| Formula | Symmetry | Case | Method | Remark | Result |
|---|---|---|---|---|---|
| VPd2Cu | P4/mmm, no. 123 | (110) surface, 5.8 Å film | r2SCAN | - | N(E) within ~0.2 eV of EF 0.922 states/eV per atom |
| SrLaIr2Ga2 | P-3m1, no. 164 | (11-20) surface, 8.6 Å film | r2SCAN | - | N(E) within ~0.2 eV of EF 0.569 states/eV per atom |
| HfCo6Si6 | P6/mmm, no. 191 | (10-11) surface, 11.0 Å film | r2SCAN | - | N(E) within ~0.2 eV of EF 0.528 states/eV per atom |
| LaYAl2 | P4/mmm, no. 123 | (110) surface, 15.5 Å film | r2SCAN+rVV10 | - | N(E) within ~0.2 eV of EF 0.444 states/eV per atom |
| Mn4Co3Ni | P4/mmm, no. 123 | - | PBEsol+SOC | - | N(E) within ~0.2 eV of EF 0.828 states/eV per atom; maximum local spin moment 3.220 μB; maximum absolute local orbital moment 0.046 μB |
| PtNiGa | C2/m | (100) surface, 12.0 Å film | r2SCAN | - | N(E) within ~0.2 eV of EF 0.616 states/eV per atom |
| HfPdAs | P-62m, no. 189 | (10-10) surface, 5.7 Å film | HSE06 | - | N(E) within ~0.2 eV of EF 0.661 states/eV per atom |
| Mg4In3Ga2 | - | (110)-cut slab, about 8 Å thick (on the ordered crystal's own axes), with Cd for the outermost In | LDA | - | N(E) within ~0.2 eV of EF 0.377 states/eV per atom |
| La4AgIn | P4/mmm, no. 123 | (110) surface, 8.3 Å film | HSEsol | - | N(E) within ~0.2 eV of EF 1.015 states/eV per atom |
| Nb4VMn5 | P4/mmm, no. 123 | (110) surface, 8.5 Å film | r2SCAN | doubtful | N(E) within ~0.2 eV of EF 0.682 states/eV per atom; spin polarization near the Fermi level -5.72 %; maximum local spin moment 3.162 μB |
| NiAg2Zn5 | I4/mmm, no. 139 | (100) surface, 10.0 Å film | PBEsol | - | N(E) within ~0.2 eV of EF 0.294 states/eV per atom |
| TiAuAl | P-6m2, no. 187 | (11-20) surface, 10.9 Å film | r2SCAN+SOC | - | N(E) within ~0.2 eV of EF 0.957 states/eV per atom |